At the ωB97M(2) with measured sublimation enthalpies level, the reaction 1/2 [Cu(iPr-amd)]2(g) + 1/2 Al(C2H5)3(g) → Cu(s) + 1/2 Al(iPr-amd)(C2H5)2(g) + 1/2 HiPr-amd(g) + 1/2 C2H4(g) (HiPr-amd: N,N'-diisopropylacetamidine, iPr-amd: N,N'-diisopropylacetamidinate) (remark: the same calculation in ωB97M-V missed its lab check) shows a ΔH<sub>rxn</sub>(298 K) of -0.58 eV.
At the LDA level, an anatase cell of 16 TiO<sub>2</sub> units in which gadolinium replaces 1 of the titanium atoms and fluorine replaces 1 of the oxygen atoms (lowest arrangement found, stress-free, space group P1, the ideal anatase cell's axes a ≤ b, single domain at 0 K and fixed strain) (remark: the same calculation in r2SCAN+rVV10 missed its lab check; a very soft mode makes the permittivity uncertain along one axis; functionals give different space groups; the cell is polar, so this may be a frozen ferroelectric's response) shows a smallest principal static dielectric constant ε<sub>s</sub>,min of 25.7, a second-largest principal static dielectric constant of 43.6 and a largest eigenvalue of the static dielectric tensor of 116.
According to r²SCAN-D4/SMD//B3LYP-D4, the aqueous reaction in which a water molecule, assisted by H<sub>3</sub>PO<sub>4</sub>, cleaves the Si-H bond of SiF<sub>3</sub>-H (3 further explicit waters, etchant at 1 mol/L, associative path) (remark: this method missed its lab check) has a complexation free energy at 25 °C (reactant complex minus separated reactants) of 27.3 kJ mol⁻¹, a G<sub>rel</sub> of the Si–O bond-forming, H-transfer transition state TS1 (25 °C, zero at separated reactants) of 55.3 kJ mol⁻¹, a Gibbs free energy of the intermediate (adduct) relative to the separated reactants at 25 °C of 2.7 kJ mol⁻¹, a free energy of the Si–H cleavage/H-transfer transition state TS2 at 25 °C relative to the reactants at infinite separation of 51.0 kJ mol⁻¹ and a G(product complex) − G(separated reactants) at 25 °C of -73.7 kJ mol⁻¹.
At the HSE06 level, an Ag dopant on an Al site in ordered In<sub>0.75</sub>Al<sub>0.25</sub>As (P-43m) (an ordered alloy) (remark: not converged with the cell's size; spin-orbit coupling matters here, and is left out; less sure for a partly filled d or f shell) shows a transition level ε(0/-1) measured from the VBM of 0.20 eV and a transition level ε(0/-1) measured down from the CBM of 0.83 eV.
At the r2SCAN level, a Zn atom (bonded to 3 O; to 4 O without the defect; 2.33 Å from the defect) at an O vacancy (charge +2; the missing O was bonded to 2 Ga and 1 Zn; nearest metals Zn at 2.3 Å, Ga at 2.9 Å, Ga at 2.9 Å, Zn at 3.0 Å and Zn at 3.2 Å) in amorphous Ga-Zn-O with Ga:Zn = 1:5 (remark: not checked against measurements; a learned potential made the glass; includes a lasting rearrangement of the glass; without the cell's charged background, about 0.2 eV higher per unit of positive charge; with the core hole its sign may differ) shows a Zn 1s binding energy shift in the initial-state approximation, relative to the Zn mean in the pristine film of 0.93 eV and an initial-state contribution to the Zn 1s binding energy shift, referenced to the same atom with no defect present of 0.73 eV.
According to r²SCAN on r²SCAN+rVV10 geometries, 2H-MoS<sub>2</sub> (P63/mmc) with a substitutional Br_S density of 3.7×10²⁰ cm⁻³ (1% of the S sublattice) (bulk layered crystal, periodic array of neutral dopants, at the undoped r2SCAN+rVV10 lattice, site symmetry m, no spin-orbit coupling) (remark: not checked against measurements; another form is close in energy, and other methods may prefer it) has a fraction of the conduction band edge state on bromine of 1.9 % and a minority-minus-majority spin splitting of the conduction band minimum (CBM) of -0.009 eV.
At the r²SCAN+rVV10 level, ZrO<sub>2</sub> (polar orthorhombic, No. 29) doped with Mg and W on 6.25% and 6.25% of the cation sites respectively (stress-free, one quasi-random Zr28Mg2W2O64 cell, uniform polarization reversal with oxygen crossing the cation planes, through Pbcm) (remark: this method missed its lab check; real films switch at far lower fields) shows a forward-switching intrinsic E<sub>c</sub>, from the steepest gradient of the energy–polarization path of 13.6 MV/cm and an intrinsic coercive field from the maximum slope of the switching path, backward of 12.9 MV/cm.
At the HSE06 level, interstitial O near the interface of Hf<sub>0.5</sub>Zr<sub>0.5</sub>O<sub>2</sub>/SiO<sub>2</sub> on Si(001) (1.5 Å into the amorphous SiO2 from interface 2, the first interface of SiO2 with Hf0.5Zr0.5O2, bonded to 1 O + 1 Si at charge 0, bonded to 2 Si at charge -2) (remark: one site in one model) shows a net spin magnetic moment in charge state 0 of 0.00 Bohr magnetons, a shortest bond length of the O atom, to O, charge state 0 of 1.455 Å and an intrinsic atomic orbital (IAO) partial charge of O in charge state 0 of -0.51 e.